According to rev-vdW-DF2, atomic F adsorbed on Hf/N-terminated HfN(100) has a shortest bond from adsorbate F to surface Hf of 1.96 Å.